First-principles data

| crystal | symmetry | system | method | remark | a_iso(²⁷Al) [MHz] | axial part b of the aluminum-27 hyperfine interaction (A∥ = A_iso + 2b) [MHz] |
|---|---|---|---|---|---|---|
| alpha-Al2O3 | R-3c | C on O's site next to interstitial H, charge 0, spin 1/2, about C1 symmetry, nucleus: Al with 5 O at 1.83 to 2.04 Å and 1 C at 2.08 Å, 2.08 Å from the atom with the most spin | DD-PBE0 on HSE06 geometries | the isotropic part lacks core polarization | 74.4 | 10.5 |